{"formula": "AgCoP2S6", "sg": "C2", "xc": "HSE06 hybrid DFT", "calculated minimum direct band gap [eV]": 1.49}
{"formula": "WMoO₆", "sg": "Pc", "xc": "HSE06 hybrid DFT", "calculated minimum direct band gap [eV]": 3.08}